We ran HSE06 on an interstitial Na atom in Pb2ZrTiO6 (R3m) and found that its distance between Na and its nearest neighbor O in the +1 charge state is 2.14 Å and its distance between Na and its nearest neighbor O in the 0 charge state is 2.16 Å.